First-principles data

RbYTe2 (rubidium yttrium telluride) (P63/mmc) / r2SCAN / volume: 37.6 Å³/atom